First-principles data

* Ba2AuN (R3m, #160): mBEEF harmonic mean of the directional hole effective masses 1.345 m_e
* MgO (P3m1, #156): HSE06+BSE refractive index at 589 nm including excitonic effects 1.802 [experiment: MgO (Fm-3m): refractive index = 1.736 (mean index)]
* Cu4SiP (R-3m): PBEsol formation energy from the elements -0.04 eV per atom
* CdZn3S2Te2 (R3m, #160): PET-OMat-S (machine-learned potential) VRH shear modulus G 19.62 GPa, VRH-averaged elastic modulus E 51.63 GPa, C11 73.46 GPa, C12 29.48 GPa, C13 29.42 GPa, C33 100.1 GPa
* WMo2S4Te2 (Cm, #8), [010] axis strained uniaxially by -1%: rVV10 a-axis lattice constant 13.44 Å, lattice constant b 3.305 Å, c-axis length 10.29 Å, ρ 6.636 g cm⁻³, average nearest-neighbour interatomic distance 2.503 Å, minimum first-shell coordination distance d_min of S 2.420 Å
* TaVSi2P2 (P4mm, #99), constrained to the TaVSi2As2 lattice: WC density of states N(E) averaged over approximately E_F ± 0.2 eV 0.312 states/eV per atom
* Al3N2P (P3m1, #156), sheared by +3% between the [0001] and [11-20] axes: HISS (remark: doubtful) calculated lowest direct bandgap 0.392 eV
* MgCdSc8Zr2 (I4/mmm, #139), +0.8% biaxial strain parallel to (110): AM05 calculated energy gap 0.00 eV